First-principles data

1. Al₂O₃ film on the Ga-terminated GaAs(001) substrate, Al atom (bonded to 4 O at 1.75 to 1.81 Å; 1.0 Å into the amorphous Al2O3 from the interface) in a stack: PBEsol ΔSCF on HSE06 geometries (remark: atoms' shifts narrowly missed their lab check; one small model of the interface; the frozen core made Al's shifts 12% off in test molecules) core-level Al 2p binding-energy shift (relative to the mean line inside the amorphous Al2O3) -0.47 eV, initial-state part of the Al 2p shift (relative to the mean line inside the amorphous Al2O3) -0.13 eV, final-state (screening) part of the Al 2p shift (relative to the mean line inside the amorphous Al2O3) -0.34 eV
2. aqueous-phase scission of the Si-C linkage by HF in the SiF₃-CH₃ cluster representing a low-κ SiCOH dielectric, with 4 extra explicit water molecules and 1 M etchant, via an associative route: LC-ωPBE-D3(BJ)/SMD//B3LYP-D4 (remark: this method missed its lab check) Gibbs energy barrier at 25 °C (largest rise from the reactants or any minimum reached first) 142.6 kJ/mol, log10 of the Eyring rate per bond in s⁻¹ (25 °C, 1 mol/L of etchant) -12.2
3. a 3-atom Co cluster on Ru(0001), with a quarter layer of O in hcp hollows (2×2), lowest form found, unreacted with the surface: RPBE (remark: the same calculation in r2SCAN+rVV10 missed its lab check; rests on an intact structure that is metastable against reacting with the surface) energy to detach one atom as an isolated adatom 1.24 eV
4. an adlayer of atomic Cl on Co/Si-terminated CoSi2(110), 1.21 nm² cell: optB88-vdW//rev-vdW-DF2 (remark: not checked against measurements) mean formation energy per adsorbate (0.8 per nm², against Cl2(g)) -1.98 eV, mean formation energy per adsorbate (3.3 per nm², against Cl2(g)) -1.96 eV, mean formation energy per adsorbate (4.9 per nm², against Cl2(g)) -1.93 eV, mean formation energy per adsorbate (6.6 per nm², against Cl2(g)) -1.93 eV, mean formation energy per adsorbate (8.2 per nm², against Cl2(g)) -1.89 eV, mean formation energy per adsorbate (9.9 per nm², against Cl2(g)) -1.86 eV